Computed values

Compound; Theory; Remark; Result
dissociation of adsorbed CH3C(O)CHCCH into adsorbed CH3CCHCCH and O on Mo(321); harmonic transition-state theory on rev-vdW-DF2; this method missed its lab check on barriers; "decadic logarithm of the forward rate coefficient in s⁻¹ at 200 °C 11.0; decadic logarithm of the forward rate coefficient in s⁻¹ at 300 °C 11.3; decadic logarithm of the forward rate coefficient in s⁻¹ at 400 °C 11.5; log10 of the backward rate constant in site⁻¹ s⁻¹ at 300 °C and unit coverages -2.5"
dissociation of adsorbed CH2CHCHCH2 into adsorbed CH2CHCCH2 and H on Rh(111); harmonic transition-state theory on rev-vdW-DF2; this method missed its lab check on barriers; "decadic logarithm of the forward rate coefficient in s⁻¹ at 200 °C 9.8; decadic logarithm of the forward rate coefficient in s⁻¹ at 300 °C 10.3; decadic logarithm of the forward rate coefficient in s⁻¹ at 400 °C 10.7; log10 of the backward rate constant in site⁻¹ s⁻¹ at 300 °C and unit coverages 8.9; log10 of the reactive sticking probability at 300 °C 0.0"